compound & space group & functional & result \\
\hline
AuAgLi₂ & No. 225 & DFT-LDA & elastic tensor component C44 45.59 GPa; isotropic Poisson ratio (VRH) 0.389 \\
VTa3N4 & P-6m2 & PET-OMAD-S (machine-learned potential) & elastic tensor component C44 188.2 GPa; isotropic Poisson ratio (VRH) 0.230; polycrystalline P-wave velocity 6.666 km s⁻¹; S-wave velocity of the polycrystalline material 3.948 km s⁻¹; Debye temperature from elastic wave velocities 601.7 K \\